Calculated properties

When D023 Al3Zr (D023 structure) is calculated with r²SCAN + SOC + Boltzmann transport (remark: the same calculation in r2SCAN missed its lab check), the electron-phonon resistivity at 295 K along [100] is 8.37 micro-ohm cm, the ρ_c(295 K), phonon-limited is 16.5 micro-ohm cm and the direction-averaged phonon-limited resistivity at 295 K is 10.0 micro-ohm cm.
When an O atom (bonded to 1 In, 1 Ga and 1 Zn; 2.84 Å from the defect) at interstitial H (charge -1; as H on metal; nearest metals Zn at 1.7 Å, Zn at 1.7 Å, In at 2.7 Å, In at 3.2 Å and Zn at 3.4 Å) in a-In–Ga–Zn–O with cation ratio In:Ga:Zn = 2:1:2 is calculated with HSE06 on r²SCAN geometries (remark: such values missed their lab check; a learned potential made the glass; usually not the lowest form at this charge), the ¹⁷O quadrupole coupling constant (C_Q) is 5.70 MHz.
We ran harmonic transition-state theory on r²SCAN+rVV10//rev-vdW-DF2 on the reaction SiF* → F* + Si* on Si-terminated C54-TiSi2(111) precovered with 8.8 Si per nm² (1.36 nm² cell) (remark: the same calculation in rev-vdW-DF2 missed its lab check on clean surfaces' barriers) and found that its log10 k_f(200 °C) in s⁻¹ is 0.0, its log10 k_f(300 °C) in s⁻¹ is 2.3, its log10 k_f(400 °C) in s⁻¹ is 3.8 and its log10 of the reverse reaction rate per site in s⁻¹ at unit coverages and 300 °C is 3.5.
We ran CCSD(T)//ωB97X-D3(BJ) on the gas-phase dissociative electron attachment e⁻ + GeH4 → GeH3⁻ + H (remark: not checked against measurements) and found that its 0 K thermochemical limit for the reaction is 2.00 eV.
When the reaction [CHO2]* + Mo(CO)6 → [CHO2]Mo(CO)5* + CO at a full inhibitor layer of HCOOH (bound by HCOOH + OH* → CHO2* + H2O; 4.1 per nm²) on a-SiO2 with an OH site density of 4.1 sites/nm² (1.45 nm² cell) is calculated with optB88-vdW//r²SCAN+rVV10 (remark: not checked against measurements; one patch of a glass that a learned potential made; the slab has a lower form), the reaction energy before product desorption, relative to the separated reactants is 0.12 eV and the ΔE_r for non-interacting reactants going to non-interacting products is 0.37 eV.
When an excess Mo atom in non-crystalline Ti35Al15N50 (relaxed from the largest voids, mean over sites) is calculated with r2SCAN meta-GGA (remark: not checked against measurements; a learned potential made the glass), the solution energy with respect to elemental bulk Mo is 1.43 eV.
We ran r²SCAN+rVV10 on a neutral Ga atom on Si's site in clean Si(001) 2×1 (2.36 nm² cell) (remark: includes a rearrangement of the surface) and found that its mean length of the Ga atom's bonds to the host (in the fourth atomic layer (under a dimer row)) is 2.42 Å.
When the reaction Ru(C2H5)Cp(CO)2(g) + CH3OH(g) → Ru(s) + 7/2 C2H4(g) + 3 CO(g) is calculated with RPBE//rev-vdW-DF2 (remark: this method missed its lab check, putting depositions too far uphill), the reaction energy without zero-point or thermal corrections is 3.25 eV, the reaction free energy at 200 °C with each gas at 1 bar is -0.45 eV, the reaction free energy at 300 °C with each gas at 1 bar is -1.14 eV and the reaction free energy at 400 °C with each gas at 1 bar is -1.82 eV.